First-principles data

crystal  symmetry  system  theory  remark  result
PtCd4  I4/m  -  SOGGA  -  density of states N(E) averaged over approximately E$_{F}$ ± 0.4 eV 0.262 states/eV per atom
Mg$_{3}$Y$_{3}$Rh$_{2}$Zn  P31m, trigonal  neutral O interstitial (O$_{\mathrm{i}}$), 27-atom simulation cell  AM05  -  density of states N(E) averaged over approximately E$_{F}$ ± 0.4 eV 0.603 states/eV per atom
Sr$_{2}$NiAgAl$_{4}$  Pm, monoclinic  -  r²SCAN  -  density of states N(E) averaged over approximately E$_{F}$ ± 0.4 eV 0.437 states/eV per atom
TaPdCu$_{4}$  F-43m, cubic  Ag substitutional on Pd (Ag$_{\mathrm{Pd}}$), 1 out of 4  BLYP  -  density of states N(E) averaged over approximately E$_{F}$ ± 0.4 eV 0.455 states/eV per atom
Nb$_{4}$B$_{7}$C  P-6m2, hexagonal  -  GGA-PBEsol  -  density of states N(E) averaged over approximately E$_{F}$ ± 0.4 eV 0.195 states/eV per atom; isotropic shear modulus μ (Hill approximation) 207.6 GPa; E$_{Hill}$ 502.3 GPa; maximum zone-centre vibrational frequency of the computational cell 909.7 cm⁻¹; ν (Hill average) 0.210; longitudinal sound speed in the polycrystalline material 9.208 km s⁻¹
Hf$_{2}$ZrRhAu$_{2}$Al$_{3}$  Amm2, orthorhombic  -  vdW-DF3-opt2  -  density of states N(E) averaged over approximately E$_{F}$ ± 0.4 eV 0.569 states/eV per atom
V$_{3}$Mo$_{2}$Pd  P4/mmm, tetragonal  neutral antisite Mo on the vanadium sublattice (Mo$_{\mathrm{V}}$) (next to 8 Mo and 6 V), 24-atom simulation cell  HISS  -  density of states N(E) averaged over approximately E$_{F}$ ± 0.4 eV 0.683 states/eV per atom
Ba$_{2}$CaAu  P4/mmm, tetragonal  -  GGA-PBEsol  -  density of states N(E) averaged over approximately E$_{F}$ ± 0.4 eV 1.018 states/eV per atom
Sr$_{2}$Mo$_{12}$PS$_{15}$  R3, rhombohedral  -  HSE  -  density of states N(E) averaged over approximately E$_{F}$ ± 0.4 eV 0.351 states/eV per atom
SnSi$_{5}$CGe$_{5}$  Cm, monoclinic  neutral Si vacancy (V$_{\mathrm{Si}}$) (site 4 of 5), 36-atom simulation cell  LDA  -  density of states N(E) averaged over approximately E$_{F}$ ± 0.4 eV 0.204 states/eV per atom
MgCu$_{2}$O$_{3}$  Pmmn, orthorhombic  -  optPBE-vdW  -  density of states N(E) averaged over approximately E$_{F}$ ± 0.4 eV 0.360 states/eV per atom
ZrRhPdAu  Pmmm, orthorhombic  Zn substitutional on Pd (Zn$_{\mathrm{Pd}}$), 1 out of 8  GGA-PBEsol  -  density of states N(E) averaged over approximately E$_{F}$ ± 0.4 eV 0.567 states/eV per atom
MgYNi4  F-43m  -  mBEEF  -  density of states N(E) averaged over approximately E$_{F}$ ± 0.4 eV 0.751 states/eV per atom
Ca$_{2}$ZnGa$_{3}$Al$_{4}$  P-4m2, tetragonal  Cu substitutional on Ga (Cu$_{\mathrm{Ga}}$) (4-fold site), 1 out of 12  r²SCAN  doubtful  density of states N(E) averaged over approximately E$_{F}$ ± 0.4 eV 0.214 states/eV per atom
Rh$_{2}$In$_{9}$  P2$_{1}$/c, monoclinic  Pt substitutional on Rh (Pt$_{\mathrm{Rh}}$), 1 out of 8  HISS  -  density of states N(E) averaged over approximately E$_{F}$ ± 0.4 eV 0.249 states/eV per atom
G-phase MnAl$_{12}$  -  Tl substitutional on Al (Tl$_{\mathrm{Al}}$), doped with 8.33% thallium  WC  -  density of states N(E) averaged over approximately E$_{F}$ ± 0.4 eV 0.326 states/eV per atom
Mo$_{2}$P$_{3}$  P-6m2, hexagonal  Se substitutional on P (Se$_{\mathrm{P}}$) (6-fold site), 1 out of 21  GGA-PBEsol  -  density of states N(E) averaged over approximately E$_{F}$ ± 0.4 eV 0.269 states/eV per atom
TaWMoSe$_{6}$  Cm, monoclinic  neutral Se vacancy (V$_{\mathrm{Se}}$) (site 4 of 6), 27-atom simulation cell  HSE12  -  density of states N(E) averaged over approximately E$_{F}$ ± 0.4 eV 0.217 states/eV per atom
Sr$_{2}$RhAgN  P4/mmm, tetragonal  -  optB86b-vdW  -  density of states N(E) averaged over approximately E$_{F}$ ± 0.4 eV 0.400 states/eV per atom
Pd$_{7}$In  Fm-3m, cubic  Ag substitutional on In (Ag$_{\mathrm{In}}$), 1 out of 4  r²SCAN  -  density of states N(E) averaged over approximately E$_{F}$ ± 0.4 eV 1.183 states/eV per atom
AgCu7  P2/m  neutral Cu vacancy (site 1 of 5), 32-atom cell  optPBE-vdW  -  density of states N(E) averaged over approximately E$_{F}$ ± 0.4 eV 0.287 states/eV per atom
SnGe$_{4}$Si  Pm, monoclinic  neutral antisite Si on the Sn sublattice (Si$_{\mathrm{Sn}}$) (next to 4 Ge), 24-atom simulation cell  HSE03  -  density of states N(E) averaged over approximately E$_{F}$ ± 0.4 eV 0.025 states/eV per atom
Ir$_{7}$Ni  Fm-3m, cubic  Mn substitutional on Ir (Mn$_{\mathrm{Ir}}$) (next to 12 Ir), 1 out of 28  r²SCAN  -  density of states N(E) averaged over approximately E$_{F}$ ± 0.4 eV 0.865 states/eV per atom; spin polarization near the Fermi level -7.29 %; M$_{tot}$ per cell 14.01 μB; largest local magnetic moment (spin contribution) 3.516 μB
Hf$_{2}$ZrCN$_{2}$  C2/m, monoclinic  H substitutional on N (H$_{\mathrm{N}}$), 1 out of 10  HSE  -  density of states N(E) averaged over approximately E$_{F}$ ± 0.4 eV 0.231 states/eV per atom